Calculated properties

[ωB97X-D3(BJ)] gas-phase oxidative addition Rh(EtCp) + H2S → RhH(EtCp)(SH): entropy change of the reaction at 298 K and 1 bar = -171.6 J/(mol K), change in zero-point energy on reaction = 11.3 kJ mol⁻¹